Simulation summary

| Crystal | Symmetry | Case | Functional | Remark | Result |
|---|---|---|---|---|---|
| MgCdTe$_{2}$ | Cm, #8 | In$_\text{Cd}$ defect, Wyckoff 2a (0.75, 0, 0.25), at the chemical potential limit that most favors the defect | r2SCAN+rVV10 with HSE06 band edges | - | energy of formation for net charge +1 with the electron chemical potential at the VBM -1.03 eV; energy of formation for net charge -1 with the electron chemical potential at the VBM 2.96 eV |
| EuIF | P4/nmm, #129 | - | r2SCAN+rVV10 | - | monolayer electron affinity 2.41 eV; net magnetisation M of the isolated layer 7 μB per formula unit; layer thickness z$_{max}$ − z$_{min}$ from atomic coordinates 5.97 Å; monolayer strain on release from the crystal -0.9 %; interlayer d-spacing of the bulk 8.77 Å; shortest distance between atoms in adjacent layers 4.18 Å |
| RbAgUS3 | Cmcm | (010) surface, ending in Rb over 2 S | r2SCAN+rVV10 | - | m$_{loc}$ of the uppermost U sites 1.92 Bohr magnetons |
| KNa2O(OH) | I4mm | N on O's site, site 2a at 0 0 0.36 | DFT-HSE06 | - | (0/-) level relative to the valence band maximum 1.77 eV; (0/-) level's depth below the conduction band minimum 2.07 eV |
| TaRuAs | F-43m | O on As's site | DFT-HSE06 | - | (2-/3-) level relative to the valence band maximum 1.12 eV; (2-/3-) level's depth below the conduction band minimum 0.21 eV |
| 4H-SiC | P6$_{3}$mc, #186 | (S$_\text{C}$ + B$_\text{Si}$) complex | DFT-r2SCAN | - | (+/0) level relative to the valence band maximum 2.56 eV |
| Rb3MnH5 | I4/mcm | (110) surface, ending in half a plane of Rb2H2 over Rb, from the bulk band edges | DFT-HSE06 | - | VBM depth below vacuum 4.3 eV |
| Hf$_{3}$Al$_{3}$N | Fd-3m, #227 | Ba as a dilute alloying solute | DFT-r2SCAN | it replaces Hf; with a chemical potential of -0.44 eV for the replaced atom | solution energy referenced to the solute's elemental chemical potential 4.43 eV |
| β-Ga$_{2}$O$_{3}$ | C2/m, #12 | (Ga$_\text{i}$ + N$_\text{O}$) complex | DFT-r2SCAN | N_O–Ga_i(+4) may not be converged | (4+/2+) level relative to the valence band maximum -0.27 eV |
| Ca3Mn2O6 | I4/mmm | (001) surface, ending in Mn over 2 O, from the bulk band edges | DFT-HSE06 | - | VBM depth below vacuum 4.6 eV |
| bixbyite In$_{2}$O$_{3}$ | - | (v$_\text{In}$ + Si$_\text{In}$) complex | PBE0 | the host may rearrange around Si_In–v_In(+3); v_In(+2) can rearrange into a lower defect; the host may rearrange around v_In(+2) | E$_{b}$ (> 0 is attractive) for (Si$_\text{In}$-v$_\text{In}$)$^{3+}$ from Si$_\text{In}^{+}$ + v$_\text{In}^{2+}$ 0.83 eV |
| HfZrO$_{4}$ | Pc, #7 | (O$_\text{i}$ + O$_\text{i}$) complex, ordered alloy structure | DFT-HSE06 | - | E$_{b}$ (> 0 is attractive) for (O$_\text{i}$-O$_\text{i}$)$^{0}$ from O$_\text{i}^{0}$ + O$_\text{i}^{0}$ 0.15 eV |